DFT results

Ac1 I2 Li1 O1 (space group P4/nmm, #129)
functional: r2SCAN+rVV10
calculated least direct gap with spin-orbit coupling: 3.43 eV

In2 Pb1 Te4 Th1 (space group P2/m, #10)
functional: r2SCAN+rVV10
electrons per atom (filled shells, Pb 6s): 2.0
band centre from the valence band top (filled shells, Pb 6s): -8.14 eV
electrons per atom (filled shells, Pb 6p): 1.8
electrons per atom (filled shells, In 5s): 1.9
band centre from the valence band top (filled shells, In 5s): -3.86 eV
electrons per atom (filled shells, In 5p): 1.1